crystal, case, theory, remark, net Ru growth per cycle (100 °C) [atoms/nm²], net Ru growth per cycle (200 °C) [atoms/nm²], net Ru growth per cycle (300 °C) [atoms/nm²]
"plasma-free ALD of Ru metal on Ru(0001) by successive pulses of Ru(PF₃)₅, O₂ and NH₃", "doses: 10 Pa for 2 s then 100 Pa for 10 s then 100 Pa for 10 s, with 5 s purges", a mean-field microkinetic model on RPBE//rev-vdW-DF2 (worse than guessing on published processes), "this model missed its lab check; no growth of Ru, with solid RuO2 favoured; that may be false, as this functional puts deposition too far uphill", 0.00, 0.00, -0.0095